Simulation summary

Compound & Space group & System & Method & Remark & Result \\
\hline
NbC & Fm-3m & dissolved Ge, rich limits set by the pure elements or spontaneous vacancies, ignoring other compounds & DFT (r2SCAN) & this method missed its lab check; this route is in doubt & equilibrium activation energy for diffusion by the Nb vacancy mechanism, relative to its most stable site (Nb-rich limit) 7.10 eV; activation energy for C-vacancy-mediated diffusion at equilibrium under Nb-rich conditions, referenced to the most stable site 3.49 eV; activation energy for Nb-vacancy-mediated diffusion at equilibrium under C-rich conditions, referenced to the most stable site 7.03 eV; equilibrium activation energy for diffusion by the C vacancy mechanism, relative to its most stable site (C-rich limit) 3.67 eV \\
hexagonal niobium nitride & P$\bar{6}$m2 & Be dissolved, rich limits set by the pure elements or spontaneous vacancies, ignoring other compounds & DFT (r2SCAN) & this method missed its lab check & equilibrium activation energy for diffusion by the Nb vacancy mechanism, relative to its most stable site (Nb-rich limit) 6.55 eV; activation energy for N-vacancy-mediated diffusion at equilibrium under Nb-rich conditions, referenced to the most stable site 6.22 eV; activation energy for Nb-vacancy-mediated diffusion at equilibrium under N-rich conditions, referenced to the most stable site 2.41 eV; equilibrium activation energy for diffusion by the N vacancy mechanism, relative to its most stable site (N-rich limit) 12.71 eV \\